InSbTe2S in Cm was studied in DFT (LDA) (remark: doubtful: the cell and its end members may not have kept one structure), where its energy relative to the composition-weighted average of InSbS3 and InSbTe3 in their P3m1 forms equals 40.07 meV per atom.